lithium cyanamide in I4/mmm, No. 139, copper incorporated on the lithium sublattice by HSE06 -> transition level above valence band (+1/0) 0.73 eV, transition level below conduction band (+1/0) 4.16 eV